First-principles data

Formula & Case & Theory & Remark & Reaction energy of the ligand uptake step [eV] \\
\hline
fluorinated monoclinic HfO2(-111), with 18.3 F per nm² & reaction Hf* + F* + SiH4(g) → HfH* + SiH3F(g) at a top Hf atom (originally bonded to 6 F; already out on the surface, 6.3 Å from its lattice site), in a rebuilt form of the surface, 1.31 nm² cell & r²SCAN+rVV10 & not checked against measurements; the surface has many rebuilt forms, and lower ones may exist; the surface is metastable, as it has a lower form & 1.11 \\
SnF$_{4}$ (001) surface & reaction Sn* + F* + CF3COOH(g) → Sn(CF3COO)* + HF(g) at a top Sn atom (originally bonded to 6 F), 1.65 nm² cell & RPBE//r²SCAN+rVV10 & not checked against measurements & 0.54 \\
sixfold-coordinated site on the α-AlF$_{3}$ (01-12) surface & reaction Al* + PEt3(g) → Al(PEt3)* at a top Al atom (originally bonded to 6 F), 1.92 nm² cell & rev-vdW-DF2//r²SCAN+rVV10 & not checked against measurements; a state may be metastable & -1.72 \\
β-ZrF$_{4}$(100) with one added ZrF$_{4}$ unit & reaction ZrI3* + F* + SiI4(g) → ZrI4* + SiFI3(g) at the added Zr atom (originally bonded to 6 F), 1.54 nm² cell & r²SCAN+rVV10 & not checked against measurements & 0.31 \\